According to rev-vdW-DF2, the reaction SiH2OH* → SiH2* + OH* on Ru(10-15) (remark: not checked against measurements; a bond is so stretched that an adsorbate may be little more than its pieces) has a reaction energy (each species adsorbed separately) of -0.06 eV.

According to rev-vdW-DF2, H loss from cyclo[CH₂CHCHCH₂CHCHCHCH]* to the surface, giving cyclo[CH₂CHCHCHCHCHCHCH]* + H*, on Cu(111) (remark: not checked against measurements) has a reaction energy (each species adsorbed separately) of -0.16 eV.

At the rev-vdW-DF2 level, CH₃C(CH)NC* + O* → CH₃C(C)NC* + OH* on Ni(111) (remark: not checked against measurements) shows a reaction energy (each species adsorbed separately) of -0.05 eV.

According to rev-vdW-DF2//r²SCAN+rVV10, the reaction [C4H7O2]* + HfCp(NMe2)3 → NMe2* + [C4H7O2]Hf(C5H5)(NMe2)2 (HfCp(NMe2)3 = (cyclopentadienyl)tris(dimethylamido)hafnium) at a full inhibitor layer of butanoic acid (bound by nPrCOOH + OH* → C4H7O2* + H2O; 3.4 per nm²), less one molecule per cell, on a-SiO₂ with an OH site density of 4.1 sites/nm² (simulation cell cross-section 1.45 nm²) (remark: not checked against measurements; one patch of a glass that a learned potential made; the separated products may be too high; the slab has a lower form) has a reaction energy (from the separated reactants to the separated products) of -0.51 eV.

According to rev-vdW-DF2, the surface step CCC* ⟶ C2* + C* on the silicon-terminated (112) facet of tetragonal MoSi₂ (remark: not checked against measurements; the surface itself rearranges) has a reaction energy (each species adsorbed separately) of 1.12 eV.

According to HSE06-D3(BJ)//r²SCAN+rVV10, the reaction H* + Cl* → HCl(g) (recombinative desorption) at the two atoms of one dimer (Ge-H and Sn-Cl) on otherwise H-passivated Ge(001)-2×1 surface (periodic surface cell, 2.56 nm²) (remark: not checked against measurements) has a reaction energy (to the separated products) of 1.91 eV, a reaction energy (to the adsorbed products, before desorption) of 1.63 eV and a desorption energy of the gaseous product of 0.28 eV.

According to ωB97M-V//r²SCAN+rVV10, the ligand transfer F* + Si(CH3)4 → CH3* + SiF(CH3)3, which hands CH3 to a top Al atom (originally bonded to 3 O and 3 F) on fluorine-passivated α-Al₂O₃(0001) with 15.3 fluorine atoms per nm² (1.37 nm^2 surface supercell) (remark: not checked against measurements; a surface atom is also pulled from its site; the product has a lower form) has a reaction energy (from the separated reactants to the separated products) of 2.52 eV and a desorption energy of the gaseous product of 0.84 eV.

At the optB88-vdW//rev-vdW-DF2 level, the reaction CH3NH2* → CH2NH2* + H* on Si-terminated C54-TiSi2(111) (remark: not checked against measurements) shows a reaction energy (each species adsorbed separately) of 0.25 eV.

At the optB88-vdW//rev-vdW-DF2 level, the reaction Al(CH3CH(CH2)CH3)2(CH3)* → Al(CH3CH(CH2)CH3)(CH3)* + CH3CH(CH2)CH3* on Al-terminated Al3Ti(110) (remark: this method puts whole depositions too far uphill) shows a reaction energy (each species adsorbed separately) of -0.29 eV.

At the r²SCAN on r²SCAN+rVV10 geometries level, the reaction Ge-O + H2 → Ge-H + H-O of one molecule with one Ge-O bond in amorphous GeO2 (at one 1.74 Å bond picked as typical, with the attacked Ge bonded to 4 O, and the leaving O to 2 Ge at an angle of 126° to the bond) (remark: the same calculation in r2SCAN+rVV10 missed its lab check on reaction energies; a learned potential made the glass; reducing the cations instead may be far more favourable) shows a reaction energy (from the free gas and the empty glass, negative if favourable) of 0.37 eV.

According to RPBE//rev-vdW-DF2, the reaction Rh(C2H4)(acac)* → Rh(acac)* + C2H4* on Rh(211) (acac: acetylacetonate) (remark: this method puts whole depositions too far uphill) has a reaction energy (each species adsorbed separately) of -0.60 eV.

At the r²SCAN+rVV10//rev-vdW-DF2 level, scission of surface-bound SiBr₃CH₃ into surface-bound SiBr₃ and CH₃ on W(110) (remark: not checked against measurements) shows a reaction energy (each species adsorbed separately) of -1.89 eV.

According to rev-vdW-DF2, Al(N(CH₃)₂)* → Al* + N(CH₃)₂* on Al/Ni-terminated NiAl(110) (remark: this method puts whole depositions too far uphill) has a reaction energy (each species adsorbed separately) of 1.00 eV.

At the rev-vdW-DF2 level, *CH₃O → *HCHO + *H on Mo₃Si(110) (Si-terminated) (remark: not checked against measurements) shows a reaction energy (each species adsorbed separately) of 0.74 eV.

According to RPBE//rev-vdW-DF2, the reaction SiHI2* → SiI2* + H* on Mo(111) (remark: not checked against measurements) has a reaction energy (each species adsorbed separately) of -0.39 eV.

At the RPBE//rev-vdW-DF2 level, the reaction Mo(N(CH3)2)* + H* → Mo* + HN(CH3)2* on Si-terminated Mo5Si3(110) (remark: this method puts whole depositions too far uphill) shows a reaction energy (each species adsorbed separately) of 1.39 eV.

According to rev-vdW-DF2//r²SCAN+rVV10, the reaction GeH3* + H* → GeH2* + H2(g) (elimination from an adsorbed fragment; the group's H leaves with the other site's H) at neighbouring atoms of two dimers in one row (Ge-GeH3 and Ge-H) on otherwise H-covered Ge(001)-2×1 (2.56 nm² cell) (remark: not checked against measurements) has a reaction energy (to the separated products) of 0.65 eV and a reaction energy (to the adsorbed products, before desorption) of 1.75 eV.

According to r²SCAN+rVV10//rev-vdW-DF2, the reaction AlH3(N(CH3)3)* → AlH3* + N(CH3)3* on Al/Rh-terminated RhAl(110) (remark: this method puts whole depositions too far uphill) has a reaction energy (each species adsorbed separately) of 0.36 eV.

According to rev-vdW-DF2, the fragmentation of surface-bound Al(CH₃CH(CH₂)CH₃)Br₂ into AlBr₂ and CH₃CH(CH₂)CH₃ adsorbates on the aluminum-terminated (110) facet of Al₃Ta (remark: this method puts whole depositions too far uphill) has a reaction energy (each species adsorbed separately) of 0.54 eV.

According to rev-vdW-DF2 on r²SCAN+rVV10 geometries, the reaction Zr-O + H2O → Zr-OH + H-O of one molecule with one Zr-O bond in amorphous Zr2Al2O7 (at one 2.38 Å bond picked as typical, with the attacked Zr bonded to 7 O, and the leaving O to 1 Al and 3 Zr at angles of 87°, 90° and 129° to the bond) (remark: the same calculation in r2SCAN+rVV10 missed its lab check on reaction energies; a learned potential made the glass; other bonds change too; the search is unsure in glasses with a metal; the molecule splits at another bond first; the attacked bond doesn't fully break) has a reaction energy (from the free gas and the empty glass, negative if favourable) of 1.58 eV.

According to RPBE//rev-vdW-DF2, Al(N(CH₃)₂)2F* → Al(N(CH₃)₂)F* + N(CH₃)₂* on the Al-terminated RuAl(100) surface (remark: this method puts whole depositions too far uphill) has a reaction energy (each species adsorbed separately) of 0.95 eV.

According to PBE0-D3(BJ) on r²SCAN+rVV10 geometries, the reaction Si-N + HF → Si-F + H-N of one molecule with one Si-N bond in Si₂N₂O glass (one site picked for a low product, d(Si–N) = 1.76 Å, CN(attacked Si) = 2 O + 2 N, CN(leaving N) = 3 Si, ∠Si–N–Si = 116° and 130° to this bond) (remark: the same calculation in r2SCAN+rVV10 missed its lab check on reaction energies; a learned potential made the glass; the molecule splits at another bond first; the attacked bond doesn't fully break) has a reaction energy (from the free gas and the empty glass, negative if favourable) of -1.40 eV.

At the r²SCAN+rVV10 level, the reaction Cl* + H* → HCl(g) (recombinative desorption) at the two atoms of one dimer (Si-Cl and Ge-H) on pseudomorphic Si₀.₅Ge₀.₅(001)-2×1 on the Si lattice (−2.0% strain), with co-adsorbed H on sites surrounding the reaction site (periodic surface cell, 2.36 nm²) (remark: not checked against measurements; one random arrangement of the alloy) shows a reaction energy (to the separated products) of 2.63 eV.

At the rev-vdW-DF2//r²SCAN+rVV10 level, the etch step HBr(g) → Br (on 1 Ga) + H (on 1 O) (HBr splitting its H-Br bond, starting over Zn and O) on amorphous InGaZnO₄ with a surface OH concentration of 6.9 × 10¹⁴ cm⁻² (1.16 nm^2 surface supercell) (remark: not checked against measurements; one patch of a glass that a learned potential made; the surface is metastable, as it has a lower form) shows a reaction energy (from the separated reactants to the product) of -1.10 eV.